Simulation summary

| Formula | Space group | Case | Functional | Remark | Total spin magnetic moment of the cell [μB] | Largest atomic spin magnetic moment [μB] |
|---|---|---|---|---|---|---|
| monoclinic ScAs3S6 | P2_1/m, #11 | Si_As (site 3 of 3), substitution level 1/12 | rVV10 | - | 1 | 0.179 |
| Fe3Al2Si3 | P-1 | Na substituting for Fe (8-fold site), 1 in 18 | DFT-PBEsol | - | 0.999 | 0.427 |
| cubic PtN2 | Pa-3, #205 | Ru_Pt, substitution level 1/8 | DFT-PBEsol | doubtful: the moment doesn't fit the electron count, so bands are partly filled on this k-mesh | 0.713 | 0.411 |
| hexagonal La3MnGaS7 | P6_3, #173 | P_S (site 1 of 3), substitution level 1/14 | r2SCAN+rVV10 | not the ground state | 9 | 4.216 |